Simulation summary

At the SevenNet-0 (machine-learned potential) level, LiNb$_2$O$_8$Ta (Cm) shows a polycrystalline transverse sound velocity of 2.796 km s⁻¹ and a Debye temperature Θ$_D$ from the average sound velocity of 388.2 K.
At the PBEsol level, Co2InB2 (Cmmm) shows a polycrystalline transverse sound velocity of 2.712 km s⁻¹ and a Debye temperature Θ$_D$ from the average sound velocity of 421.0 K.
According to PBEsol, AgBSe$_2$ (C2/c) has a polycrystalline transverse sound velocity of 1.634 km s⁻¹ and a Debye temperature Θ$_D$ from the average sound velocity of 196.5 K.
At the LDA level, AlGaSbBi (I212121) shows a polycrystalline transverse sound velocity of 2.208 km s⁻¹ and a Debye temperature Θ$_D$ from the average sound velocity of 236.8 K.